Computed values

When an F atom (in F4Mo; bonded to Mo, and to Al of the surface; one of 3 alike) of reacted MoF6 (split into F4Mo (on Al) and 2 × F (on Al)) on bare Al(111) surface (coverage 0.91 per nm²) is calculated with r2SCAN ΔSCF on r2SCAN+rVV10 geometries (remark: its lab check passed, but had no case like this; other products may be lower), the F 1s binding energy (referenced to the Fermi level, calibrated to one measured line) is 685.12 eV.
We ran PBEsol ΔSCF on r2SCAN+rVV10 geometries on an F atom (bonded to C) of intact adsorbed CF2 on a-HfO2 with OH coverage of 6.7 nm⁻² (coverage 0.84 per nm²) (remark: its lab check passed, but had no case like this; one small patch, and a learned potential made the glass; partly dissociated, with a bond stretched by over 18%; at best metastable, as a reacted form is lower; a bond of the surface opens) and found that its F 1s binding energy (referenced to the vacuum level of the adsorbate-free surface, calibrated to one measured line) is 690.72 eV.
We ran PBEsol ΔSCF on r2SCAN+rVV10 geometries on an F atom (bonded to Cl, and to Mg of the surface; one of 2 alike) of intact adsorbed ClF3 on bare MgO(100) (coverage 0.71 per nm²) (remark: its lab check passed, but had no case like this; at best metastable, as a reacted form is lower; less sure, as electrons probably drifted into a level that the hole pulls down) and found that its F 1s binding energy (referenced to the vacuum level of the adsorbate-free surface, calibrated to one measured line) is 689.14 eV.
When an F atom (bonded to Hf) of intact adsorbed HfF4 on hydroxylated anatase TiO2(001) slab with 4.7 terminally bound OH per nm² of surface (coverage 0.78 per nm²) is calculated with r2SCAN ΔSCF on r2SCAN+rVV10 geometries (remark: its lab check passed, but had no case like this; the real surface's full reconstruction is left out), the F 1s binding energy (referenced to the vacuum level of the adsorbate-free surface, calibrated to one measured line) is 689.70 eV.
When an added F atom (bonded to 1 Si at 1.58 Å; 3.9 Å into the amorphous Si4O5N2 from the interface) at an O vacancy with added F (charge 0; spin moment 1 μB; 2.1 Å into the amorphous Si4O5N2 from the interface) in a stack of Si4O5N2/Si(001) stack is calculated with PBEsol ΔSCF on HSE06 geometries (remark: atoms' shifts narrowly missed their lab check; one small model of the interface; the mean of any spin-split line), the F 1s BE (vs. Si VBM, calibrated to one measured peak) is 686.35 eV.
We ran HSE06 ΔSCF on r2SCAN+rVV10 geometries on an F atom (bonded to B; accepting an H bond from N; one of 2 alike) of intact adsorbed BF3 on β-Si3N4(0001) with 6.0 OH and 6.0 NH per nm² (coverage 0.67 per nm²) (remark: its lab check passed, but had no case like this; the surface is metastable, as it has a lower form; a bond of the surface opens) and found that its F 1s binding energy (referenced to the vacuum level of the adsorbate-free surface, calibrated to one measured line) is 690.58 eV.
When a surface F atom (bonded to Ti of the adsorbate; 0.4 Å above the adsorbate-free surface's top heavy atom) beside reacted Ti(NMe2)4 (split into C6H18FN3Ti (with F from the slab, with no bond to the surface) and C2H6N (on Si)) on Si(100)-(2×1):F with F–Si–Si–F dimers (coverage 0.85 per nm²) is calculated with PBEsol ΔSCF on r2SCAN+rVV10 geometries (remark: its lab check passed, but had no case like this; other products may be lower), the F 1s binding energy (referenced to the vacuum level of the adsorbate-free surface, calibrated to one measured line) is 689.92 eV.
When an F atom (bonded to 3 La of the surface) of reacted XeF2 (split into Xe (with no bond to the surface) and 2 × F (on La)) on hydroxylated (0001) slab of hexagonal La2O3 (OH coverage: 10.0 nm⁻²) (coverage 0.83 per nm²) is calculated with PBEsol ΔSCF on r2SCAN+rVV10 geometries (remark: its lab check passed, but had no case like this; one of several forms of this termination; the surface is metastable, as it has a lower form; other products may be lower; a little less sure, as it converged slowly), the F 1s binding energy (referenced to the vacuum level of the adsorbate-free surface, calibrated to one measured line) is 687.45 eV.
We ran r2SCAN ΔSCF on r2SCAN+rVV10 geometries on an F atom (bonded to Ti of the surface; one of 2 alike) of reacted XeF2 (split into Xe (with no bond to the surface) and 2 × F (on Ti)) on TiN(111) with a complete NH monolayer at the would-be N positions (coverage 1.08 per nm²) (remark: its lab check passed, but had no case like this; an idealized termination; other products may be lower) and found that its F 1s binding energy (referenced to the Fermi level, calibrated to one measured line) is 683.93 eV.
We ran HSE06 ΔSCF on an added F atom (bonded to 1 Ge at 1.72 Å; 0.9 Å into the amorphous HfO2 from the interface) at a Ge dangling bond (backed by two Ge and one O) with added F (charge 0; 0.2 Å into the amorphous HfO2 from the interface) in a stack of HfO2/Ge(001) stack (remark: atoms' shifts narrowly missed their lab check; one small model of the interface) and found that its F 1s BE (vs. Ge VBM, calibrated to one measured peak) is 684.14 eV.
When an F atom (bonded to C; F-C 1.36 Å) of intact adsorbed hexafluorobutadiene on clean m-ZrO2(-111) (coverage 0.75 per nm²) is calculated with r2SCAN ΔSCF on r2SCAN+rVV10 geometries (remark: its lab check passed, but had no case like this; at best metastable, as a reacted form is lower), the F 1s binding energy (referenced to the vacuum level of the adsorbate-free surface, calibrated to one measured line) is 691.77 eV.
We ran r2SCAN ΔSCF on r2SCAN+rVV10 geometries on an F atom (bonded to Ga of the surface) of reacted WF6 (split into F5W (on Ga and O) and F (on Ga)) on bare β-Ga2O3 (010) surface (coverage 0.73 per nm²) (remark: its lab check passed, but had no case like this; the surface is metastable, as it has a lower form; other products may be lower) and found that its F 1s binding energy (referenced to the vacuum level of the adsorbate-free surface, calibrated to one measured line) is 689.14 eV.
When an F atom (bonded to C; one of 2 alike) of intact adsorbed CF2 on clean AlN(10-10) surface (coverage 1.08 per nm²) is calculated with PBEsol ΔSCF on r2SCAN+rVV10 geometries (remark: its lab check passed, but had no case like this; at best metastable, as a reacted form is lower), the F 1s binding energy (referenced to the vacuum level of the adsorbate-free surface, calibrated to one measured line) is 690.76 eV.
When an F atom (in F2Si; bonded to Si; one of 2 alike) of the adsorbed product of the step O-H* + O-SiF3* → (O)2SiF2* + HF (earlier: SiF4 binds at O-H and loses F as HF) on a-SiO2 with OH coverage of 4.1 nm⁻² (coverage 0.69 per nm²) is calculated with PBEsol ΔSCF on r2SCAN+rVV10 geometries (remark: its lab check passed, but had no case like this; one small patch, and a learned potential made the glass; the surface is metastable, as it has a lower form; the product may have lower forms), the F 1s binding energy (referenced to the vacuum level of the adsorbate-free surface, calibrated to one measured line) is 693.22 eV.
When an F atom (bonded to Pt of the surface; one of 2 alike) of reacted NF3 (split into FN (on Pt) and 2 × F (on Pt)) on bare Pt(111) surface (coverage 0.94 per nm²) is calculated with r2SCAN ΔSCF on r2SCAN+rVV10 geometries (remark: its lab check passed, but had no case like this; other products may be lower), the F 1s binding energy (referenced to the Fermi level, calibrated to one measured line) is 681.33 eV.